Calculated properties

| compound | space group | system | theory | remark | result |
|---|---|---|---|---|---|
| bare TiN(100) | - | F atom (bonded to Ti of the surface; one of 2 alike) of reacted octafluorocyclobutane (split into C4F6 (on Ti) and 2 × F (on Ti)), coverage 0.86 per nm² | r2SCAN ΔSCF on r2SCAN+rVV10 geometries | not checked against measurements; other products may be lower | F 1s binding energy shift relative to F bonded to C in gas-phase C4F8 (work function of the adsorbate-free surface added) -8.01 eV; initial-state contribution to the F 1s core-level shift relative to F bonded to C in gas-phase C4F8, with the work function of the adsorbate-free surface added -4.57 eV; final-state effect on the F 1s core-electron binding energy shift from F bonded to C in gaseous C4F8, with energy scales aligned by adding the adsorbate-free surface's work function -3.44 eV |
| alpha-quartz SiO2 | P3221 | interstitial F, charge 0, spin 1/2, about C1 symmetry, nucleus: O with 2 Si at 1.68 to 2.04 Å, with the most spin | r2SCAN on HSE06 geometries | in a test radical the isotropic part was over 25% off the all-electron value | isotropic hyperfine parameter a for ¹⁷O -97.1 MHz; b(¹⁷O) in A∥ = a + 2b -119 MHz |
| Ti2CN | No. 141 | vacancy-assisted ruthenium migration, ordered compound, not a random alloy, X_Ti–V_Ti pair (X = migrating atom) | PBEsol on r2SCAN geometries | not checked against measurements; activation energies built on it missed their lab check | E_m (3D) 4.26 eV; energy of the highest solute–vacancy exchange transition state above the lowest-energy solute–vacancy pair 4.33 eV |
| fragmentation of adsorbed CH2NH into CH2 and NH adspecies on Si-terminated TiSi2(111), Strukturbericht C54 | - | - | harmonic transition-state theory on RPBE//rev-vdW-DF2 | - | log10 of the forward rate constant in s⁻¹ at 200 °C 1.0; log10 of the forward rate constant in s⁻¹ at 300 °C 3.2; log10 of the forward rate constant in s⁻¹ at 400 °C 4.8; log10 k_b (s⁻¹ per site, unit coverages) at 300 °C 1.5; log10 of the reaction probability per incident gas molecule at 300 °C -6.6 |